{"formula": "Cd3Al3Sb3S2O", "sg": "Cm", "xc": "MACE-MPA-0 (machine-learned potential)", "formation energy per atom [eV atom⁻¹]": -0.57}